Relaxed structures from a DFT study of these cases:
- an O vacancy with added F near the interface of SiO2 on Si0.75Ge0.25(001) strained to Si
- an O vacancy near the interface of SiO2 on Si0.75Ge0.25(001) strained to Si

They can include metastable forms and reference structures, such as a clean host or a free molecule. Learned potentials proposed many of the starting structures, and made any amorphous part.

A periodic cell (FGe20H6O68Si113, charge -1), relaxed in HSE06:
208
Lattice="10.8886 0 0 0 10.8886 0 0.5327 0.1803 30.2467" pbc="T T T"
O 2.82 8.198 0.173
O 8.321 2.717 0.268
Si 4.417 4.125 0.638
Si 1.667 7.099 0.612
Si 3.938 9.321 0.65
Si 1.291 1.28 0.717
Si 7.248 1.569 0.776
Si 7.465 7.39 0.783
Si 9.16 9.118 0.76
Si 9.439 3.784 0.852
Si 2.827 5.422 1.857
Si 2.819 0.036 1.987
Si 8.322 5.53 1.986
Si 0.102 8.203 1.978
Si 5.586 8.21 1.957
Si 5.679 2.773 2.061
Si 8.293 10.857 2.105
Si 0.046 2.605 2.181
Si 4.208 1.411 3.333
Si 1.504 4.073 3.318
Si 4.206 6.786 3.272
Si 6.994 4.157 3.407
Si 9.699 6.814 3.387
Si 1.467 9.554 3.359
Si 6.854 9.56 3.417
Si 9.609 1.287 3.53
Si 2.872 2.769 4.718
Si 2.869 8.179 4.665
Si 8.296 8.196 4.718
Ge 5.505 0.033 4.796
Si 8.306 2.766 4.788
Ge 0.142 5.415 4.763
Ge 5.529 5.455 4.756
Ge 0.119 10.827 4.85
Ge 1.53 6.843 6.139
Si 4.149 9.511 6.148
Ge 1.513 1.407 6.16
Ge 6.924 1.422 6.188
Si 4.18 4.09 6.168
Si 9.657 4.07 6.184
Ge 6.94 6.852 6.155
Si 9.602 9.487 6.201
Si 8.298 5.439 7.527
Si 5.534 8.208 7.536
Si 10.995 8.164 7.539
Si 2.839 10.884 7.539
Si 11.005 2.738 7.565
Si 5.538 2.772 7.558
Si 2.858 5.458 7.553
Si 8.286 10.895 7.556
Si 4.173 1.398 8.878
Si 9.627 1.384 8.924
Si 1.497 4.084 8.904
Si 6.94 4.098 8.907
Si 4.191 6.848 8.917
Si 9.638 6.805 8.887
Si 1.469 9.526 8.892
Si 6.904 9.549 8.903
Si 8.278 8.172 10.225
Si 2.869 2.757 10.276
Si 8.283 2.755 10.3
Ge 10.98 5.417 10.284
Ge 5.558 5.454 10.295
Si 2.84 8.221 10.286
Ge 5.516 10.932 10.278
Ge 10.99 10.877 10.3
Si 9.581 9.49 11.638
Ge 1.527 1.388 11.692
Ge 6.87 1.439 11.727
Si 4.208 4.08 11.702
Si 9.622 4.076 11.716
Ge 1.501 6.805 11.677
Ge 6.954 6.846 11.709
Si 4.152 9.598 11.694
Si 11.024 2.742 13.045
Si 10.92 8.128 12.995
Si 5.535 8.261 13.003
Si 8.213 10.835 12.99
Si 2.903 5.447 13.07
Si 8.275 5.418 13.117
Si 5.512 2.805 13.194
Si 2.871 10.948 13.162
Si 9.583 1.323 14.245
Si 1.423 9.456 14.289
Si 1.539 4.075 14.402
Si 9.613 6.803 14.45
Si 4.227 6.931 14.37
Si 6.854 9.556 14.437
Si 4.16 1.489 14.637
Si 6.897 4.166 14.58
Si 10.887 10.762 15.529
Si 8.335 2.655 15.715
Si 2.731 8.137 15.703
Ge 11.1 5.478 15.76
Si 8.238 8.187 15.756
Ge 5.613 5.768 15.923
Ge 5.576 10.95 15.949
Si 2.998 3.1 16.025
O 1.036 0.858 16.322
Si 10.079 3.661 16.896
Si 9.469 9.668 17.002
Si 1.986 6.376 17.084
Si 3.948 9.577 17.072
Si 7.38 1.102 17.214
Si 4.103 4.675 17.335
Si 0.76 2.018 17.413
O 2.269 2.607 17.467
Ge 6.953 7.152 17.485
O 8.439 10.802 17.611
O 5.418 3.664 17.809
H 3.047 10.49 17.829
O 10.161 8.848 18.242
H 9.673 4.029 18.263
O 1.224 7.01 18.436
O 7.077 1.881 18.619
Si 5.367 8.557 18.581
O 11.111 1.285 18.753
F 3.671 4.928 18.884
Si 6.437 3.331 18.986
Si 10.755 7.58 19.071
O 7.618 4.447 19.181
O 9.639 6.392 19.17
Si 8.061 6.005 19.354
O 5.963 9.851 19.427
O 4.784 7.549 19.748
Si 10.873 1.271 20.338
O 5.69 3.218 20.409
O 11.116 8.145 20.552
O 9.298 1.194 20.747
O 4.67 0.828 20.908
O 0.609 2.63 20.915
O 7.778 6.357 20.936
Si 5.635 10.429 20.903
O 0.673 10.801 20.911
Si 4.689 2.386 21.342
O 3.191 2.933 21.258
Si 4.578 7.699 21.343
Si 10.93 9.43 21.501
O 1.575 4.982 21.648
O 7.019 10.882 21.585
O 3.066 7.268 21.71
O 4.891 9.246 21.736
O 9.338 9.663 21.729
Si 8.584 0.203 21.814
Si 1.734 3.359 21.797
O 5.567 6.753 22.198
Si 7.054 6.156 22.367
Si 2.341 6.09 22.535
O 6.999 4.597 22.826
O 5.262 2.556 22.852
O 0.744 9.169 22.927
O 8.776 0.819 23.292
O 1.458 2.859 23.308
O 3.477 5.26 23.337
O 1.364 6.735 23.646
O 7.773 6.978 23.572
Si 6.222 3.503 23.735
H 1.929 3.265 24.038
Si 0.68 8.111 24.133
O 10.057 7.782 24.53
O 7.237 2.549 24.552
Si 8.1 1.191 24.695
O 5.336 4.297 24.84
Si 3.943 5.101 24.859
Si 8.61 7.246 24.924
O 7.165 10.833 25.185
O 1.413 8.729 25.417
O 2.758 4.224 25.548
O 4.111 6.545 25.548
O 9.315 1.471 25.725
O 8.744 5.849 25.751
O 7.952 8.39 25.879
O 5.437 8.834 25.968
Si 6.877 9.569 26.16
H 2.887 10.638 26.162
O 0.766 2.704 26.388
Si 4.546 7.65 26.644
Si 2.159 9.46 26.642
Si 10.157 2.251 26.85
Si 2.041 3.584 26.843
O 9.367 3.63 27.202
Si 8.981 5.209 27.216
O 3.224 8.369 27.245
O 3.125 2.643 27.576
O 5.312 4.159 27.651
O 1.075 9.945 27.749
O 6.913 10.183 27.668
O 1.623 4.789 27.824
O 5.393 6.839 27.774
O 10.19 6.04 27.934
O 5.368 1.457 27.99
O 7.611 5.383 28.048
O 10.347 1.187 28.066
Si 4.576 2.839 28.253
Si 6.031 5.457 28.331
Si 6.152 0.243 28.736
Si 0.581 5.539 28.799
Si 11.033 10.779 28.776
O 9.936 9.773 29.43
O 1.389 6.732 29.527
H 7.718 7.33 29.596
O 5.103 10.215 29.561
O 7.218 0.95 29.713
O 4.42 3.15 29.834
O 10.907 4.475 29.864
O 5.782 5.371 29.935
O 1.001 0.379 30.048
H 2.388 2.433 30.027

A periodic cell (FGe20H6O68Si113, charge -1), relaxed in HSE06:
208
Lattice="10.8886 0 0 0 10.8886 0 0.5327 0.1803 30.2467" pbc="T T T"
O 2.839 8.193 0.17
O 8.342 2.713 0.271
Si 4.433 4.125 0.641
Si 1.682 7.097 0.61
Si 3.958 9.316 0.645
Si 1.304 1.281 0.724
Si 7.266 1.566 0.776
Si 7.483 7.383 0.785
Si 9.175 9.113 0.76
Si 9.457 3.781 0.854
Si 2.843 5.419 1.858
Si 2.837 0.029 1.985
Si 8.341 5.525 1.989
Si 0.119 8.199 1.978
Si 5.604 8.204 1.956
Si 5.698 2.769 2.061
Si 8.31 10.852 2.105
Si 0.067 2.607 2.187
Si 4.227 1.404 3.33
Si 1.525 4.071 3.322
Si 4.226 6.779 3.271
Si 7.014 4.149 3.408
Si 9.721 6.808 3.388
Si 1.488 9.546 3.359
Si 6.873 9.552 3.416
Si 9.63 1.28 3.528
Si 2.893 2.761 4.717
Si 2.89 8.168 4.665
Si 8.315 8.189 4.717
Si 8.327 2.755 4.787
Ge 0.163 5.409 4.766
Ge 5.549 5.446 4.755
Ge 0.138 10.819 4.85
Ge 5.524 10.912 4.793
Ge 1.556 6.83 6.142
Si 4.171 9.499 6.146
Ge 1.535 1.396 6.157
Ge 6.945 1.41 6.184
Si 4.204 4.078 6.166
Si 9.68 4.058 6.183
Ge 6.962 6.842 6.152
Si 9.622 9.476 6.202
Si 8.321 5.427 7.522
Si 5.558 8.195 7.535
Si 11.017 8.15 7.536
Si 2.859 10.869 7.534
Si 0.14 2.726 7.563
Si 5.56 2.758 7.555
Si 2.886 5.442 7.557
Si 8.304 10.885 7.557
Si 4.196 1.378 8.871
Si 9.651 1.372 8.922
Si 1.526 4.063 8.905
Si 6.964 4.084 8.899
Si 4.22 6.835 8.919
Si 9.664 6.786 8.883
Si 1.49 9.511 8.888
Si 6.926 9.533 8.905
Si 8.308 8.155 10.221
Si 2.89 2.722 10.276
Si 8.312 2.751 10.293
Ge 5.591 5.438 10.294
Ge 11.015 5.404 10.28
Si 2.859 8.204 10.282
Ge 5.528 10.909 10.278
Ge 11.006 10.855 10.296
Si 9.611 9.462 11.645
Ge 1.545 1.348 11.695
Ge 6.902 1.42 11.7
Si 4.228 4.059 11.683
Si 9.663 4.065 11.713
Ge 1.524 6.795 11.684
Ge 6.991 6.832 11.708
Si 4.158 9.578 11.699
Si 11.046 2.709 13.04
Si 10.958 8.119 13.025
Si 5.549 8.233 12.988
Si 8.231 10.813 12.97
Si 2.928 5.422 13.056
Si 8.355 5.441 13.117
Si 5.543 2.781 13.155
Si 2.846 10.883 13.187
Si 9.623 1.263 14.232
Si 1.556 4.053 14.385
Si 4.254 6.895 14.359
Si 1.451 9.364 14.405
Si 6.872 9.532 14.406
Si 6.98 4.134 14.495
Si 9.679 6.814 14.52
Si 4.176 1.45 14.567
Si 10.889 10.73 15.602
Si 8.383 2.638 15.654
Ge 11.152 5.421 15.814
Ge 5.752 5.74 15.818
Si 2.736 7.947 15.803
Si 8.271 8.246 15.787
Si 3.05 3.058 15.947
Ge 5.542 10.896 15.88
O 1.055 0.87 16.307
Si 10.085 3.615 16.917
Si 3.914 9.537 17.03
Si 7.236 1.205 17.092
Si 4.048 4.834 17.091
Si 9.361 9.808 17.108
Si 0.834 2.025 17.418
O 2.359 2.583 17.404
Si 1.884 6.203 17.417
Ge 6.934 7.193 17.46
O 8.31 10.969 17.641
H 3.002 10.47 17.745
O 6.652 2.137 18.303
H 9.605 3.98 18.262
O 1.092 7.425 18.268
O 4.901 4.187 18.371
O 9.896 9.024 18.446
F 1.627 5.102 18.627
Si 5.324 8.577 18.571
O 0.338 1.282 18.772
Si 6.212 3.52 19.026
O 7.495 4.527 19.104
O 9.612 6.451 19.132
Si 10.643 7.725 19.092
Si 8.032 6.058 19.329
O 5.914 9.866 19.428
O 4.753 7.545 19.735
Si 10.914 1.267 20.344
O 5.791 3.153 20.533
O 11.061 8.158 20.605
O 9.322 1.185 20.699
O 7.794 6.341 20.936
Si 5.63 10.423 20.92
O 0.693 10.8 20.949
O 4.652 0.812 20.995
O 0.628 2.619 20.957
O 3.23 2.971 21.248
Si 4.581 7.684 21.338
Si 4.704 2.372 21.419
O 7.035 10.889 21.546
Si 10.933 9.447 21.558
O 1.577 4.973 21.702
O 3.069 7.257 21.714
Si 8.591 0.245 21.805
Si 1.765 3.354 21.816
O 4.92 9.218 21.752
O 9.352 9.709 21.822
O 5.57 6.717 22.167
Si 7.061 6.139 22.365
Si 2.352 6.089 22.565
O 7.007 4.585 22.843
O 5.233 2.561 22.943
O 0.777 9.174 22.966
O 8.742 0.932 23.256
O 1.54 2.819 23.324
O 3.503 5.272 23.357
O 7.762 6.974 23.572
O 1.391 6.738 23.683
Si 6.225 3.52 23.785
H 2.004 3.239 24.051
Si 0.689 8.106 24.162
O 10.057 7.77 24.511
O 7.229 2.573 24.623
Si 8.106 1.219 24.697
O 5.364 4.352 24.879
Si 3.955 5.125 24.884
Si 8.611 7.242 24.919
O 7.198 10.832 25.164
O 1.392 8.708 25.47
O 2.779 4.227 25.56
O 4.096 6.574 25.567
O 9.341 1.471 25.713
O 8.749 5.847 25.749
O 7.965 8.39 25.875
O 5.454 8.845 25.969
H 2.878 10.64 26.136
Si 6.898 9.578 26.151
O 0.781 2.706 26.394
Si 4.561 7.671 26.657
Si 2.167 9.469 26.658
Si 10.171 2.251 26.848
Si 2.055 3.585 26.851
O 9.376 3.628 27.198
Si 8.99 5.207 27.214
O 3.251 8.402 27.267
O 3.137 2.64 27.585
O 5.317 4.164 27.659
O 6.936 10.199 27.656
O 1.637 4.79 27.829
O 5.41 6.847 27.777
O 1.103 9.968 27.774
O 10.2 6.036 27.932
O 5.382 1.46 27.993
O 7.621 5.381 28.049
O 10.35 1.189 28.067
Si 4.588 2.84 28.259
Si 6.042 5.461 28.334
Si 6.171 0.245 28.733
Si 0.592 5.54 28.799
Si 11.037 10.788 28.788
O 9.944 9.769 29.429
O 1.4 6.734 29.527
H 7.74 7.321 29.598
O 5.128 10.208 29.557
O 7.237 0.95 29.712
O 4.436 3.148 29.841
O 10.921 4.475 29.865
O 5.795 5.374 29.939
H 2.406 2.419 30.024
O 0.984 0.39 30.073

A periodic cell (FGe20H6O68Si113, net moment 1 μB), relaxed in HSE06:
208
Lattice="10.8886 0 0 0 10.8886 0 0.5327 0.1803 30.2467" pbc="T T T"
O 2.835 8.199 0.176
O 8.337 2.719 0.276
Si 1.679 7.104 0.62
Si 1.302 1.282 0.728
Si 4.427 4.13 0.653
Si 3.952 9.32 0.656
Si 7.264 1.573 0.785
Si 7.478 7.387 0.795
Si 9.168 9.114 0.773
Si 9.453 3.784 0.864
Si 2.838 5.426 1.867
Si 2.835 0.036 1.992
Si 8.338 5.53 1.997
Si 0.115 8.205 1.987
Si 5.599 8.21 1.964
Si 5.695 2.775 2.07
Si 8.307 10.858 2.113
Si 0.064 2.609 2.19
Si 4.224 1.41 3.335
Si 1.521 4.075 3.325
Si 4.221 6.787 3.278
Si 7.012 4.157 3.415
Si 9.717 6.814 3.393
Si 1.485 9.554 3.364
Si 6.869 9.558 3.421
Si 9.626 1.287 3.534
Si 2.89 2.768 4.715
Si 2.886 8.177 4.666
Si 8.313 8.196 4.715
Ge 5.519 0.028 4.796
Si 8.324 2.764 4.789
Ge 0.156 5.411 4.767
Ge 5.547 5.455 4.758
Ge 0.137 10.827 4.853
Ge 1.55 6.837 6.139
Si 4.165 9.505 6.149
Ge 1.535 1.407 6.16
Ge 6.941 1.417 6.184
Si 4.2 4.084 6.163
Si 9.674 4.064 6.187
Ge 6.961 6.852 6.156
Si 9.618 9.482 6.198
Si 2.879 5.445 7.546
Si 8.317 5.432 7.524
Si 5.551 8.203 7.534
Si 11.009 8.157 7.53
Si 2.856 10.874 7.534
Si 8.301 10.887 7.548
Si 11.02 2.732 7.562
Si 5.552 2.764 7.551
Si 4.192 1.385 8.869
Si 9.639 1.379 8.911
Si 1.521 4.072 8.894
Si 6.961 4.085 8.892
Si 4.207 6.839 8.904
Si 9.656 6.8 8.88
Si 1.486 9.515 8.877
Si 6.926 9.541 8.897
Si 8.302 8.167 10.208
Si 2.883 2.736 10.256
Si 8.301 2.748 10.276
Ge 5.573 5.437 10.272
Ge 11.007 5.409 10.263
Si 2.854 8.207 10.255
Ge 5.532 10.918 10.267
Ge 10.989 10.853 10.277
Si 9.591 9.473 11.638
Ge 1.531 1.366 11.66
Ge 6.9 1.427 11.709
Si 4.218 4.06 11.671
Si 9.65 4.066 11.683
Ge 1.518 6.808 11.666
Ge 6.974 6.837 11.679
Si 4.157 9.573 11.662
Si 11.016 2.71 13.009
Si 2.914 5.417 13.028
Si 10.927 8.117 12.989
Si 5.545 8.245 12.967
Si 8.229 10.812 12.973
Si 5.51 2.787 13.146
Si 8.327 5.425 13.063
Si 2.854 10.892 13.109
Si 9.605 1.285 14.232
Si 1.549 4.046 14.342
Si 4.253 6.881 14.324
Si 1.408 9.441 14.302
Si 6.867 9.526 14.404
Si 4.168 1.409 14.53
Si 6.972 4.125 14.468
Si 9.613 6.82 14.454
Si 10.891 10.764 15.569
Si 8.356 2.638 15.664
Ge 11.034 5.364 15.725
Si 2.834 8.179 15.658
Ge 5.806 5.802 15.788
Si 8.253 8.225 15.777
Si 2.954 2.932 15.883
Ge 5.565 10.914 15.88
O 1.052 0.893 16.324
Si 4.326 4.474 16.909
Si 10.035 3.613 16.956
Si 1.677 6.643 16.982
Si 7.29 1.154 17.128
Si 3.955 9.616 17.094
Si 9.406 9.759 17.056
Si 0.779 2.029 17.443
O 2.276 2.683 17.413
Ge 6.938 7.198 17.506
F 2.986 5.582 17.586
O 8.36 10.901 17.628
H 2.999 10.519 17.789
O 5.011 3.954 18.271
H 9.608 4.035 18.299
O 6.801 2.017 18.431
O 1.084 7.177 18.385
O 9.998 8.948 18.361
Si 5.327 8.571 18.617
O 11.195 1.272 18.788
Si 6.308 3.404 19.085
O 7.516 4.486 19.14
Si 10.62 7.674 19.14
O 9.582 6.422 19.191
Si 8 6.032 19.384
O 5.926 9.855 19.461
O 4.734 7.54 19.759
Si 10.906 1.267 20.372
O 5.778 3.142 20.565
O 11.07 8.164 20.607
O 9.319 1.193 20.735
O 0.639 2.63 20.939
O 4.647 0.801 21.002
O 7.753 6.323 20.972
Si 5.633 10.416 20.956
O 0.694 10.801 20.961
O 3.225 2.961 21.258
Si 4.56 7.68 21.372
Si 4.691 2.352 21.456
Si 10.936 9.45 21.582
O 7.034 10.891 21.573
O 1.589 4.979 21.66
O 3.043 7.265 21.728
Si 8.591 0.244 21.841
Si 1.762 3.36 21.829
O 4.916 9.212 21.775
O 9.351 9.704 21.814
O 5.537 6.699 22.188
Si 7.025 6.122 22.413
Si 2.333 6.087 22.576
O 6.977 4.563 22.861
O 5.218 2.534 22.972
O 0.777 9.166 22.979
O 8.748 0.918 23.288
O 1.511 2.841 23.331
O 3.475 5.264 23.366
O 7.723 6.964 23.605
O 1.342 6.719 23.671
Si 6.205 3.5 23.82
H 1.952 3.255 24.078
Si 0.663 8.092 24.178
O 10.019 7.778 24.486
O 7.218 2.558 24.642
Si 8.101 1.206 24.733
O 5.333 4.34 24.891
Si 3.927 5.12 24.901
Si 8.591 7.236 24.945
O 7.19 10.817 25.174
O 1.366 8.672 25.487
O 2.745 4.223 25.56
O 4.079 6.573 25.568
O 9.332 1.465 25.741
O 8.752 5.84 25.759
O 7.953 8.383 25.901
O 5.442 8.839 25.975
H 2.847 10.62 26.11
Si 6.883 9.571 26.175
O 0.768 2.704 26.41
Si 4.546 7.667 26.667
Si 2.146 9.458 26.665
Si 10.161 2.25 26.878
Si 2.041 3.583 26.87
O 9.363 3.627 27.215
Si 8.986 5.208 27.234
O 3.235 8.398 27.272
O 3.134 2.644 27.588
O 5.312 4.166 27.666
O 6.925 10.2 27.67
O 1.632 4.795 27.839
O 5.396 6.844 27.78
O 1.084 9.969 27.773
O 10.198 6.04 27.939
O 5.376 1.464 28.001
O 10.343 1.191 28.094
O 7.612 5.391 28.054
Si 4.583 2.843 28.272
Si 6.034 5.462 28.346
Si 6.162 0.252 28.749
Si 0.588 5.547 28.813
Si 11.03 10.784 28.805
O 9.937 9.767 29.44
O 1.397 6.742 29.535
H 7.733 7.326 29.608
O 5.119 10.214 29.566
O 7.231 0.956 29.721
O 4.427 3.153 29.851
O 10.915 4.48 29.873
O 5.788 5.378 29.948
H 2.393 2.418 30.019
O 0.989 0.379 30.083
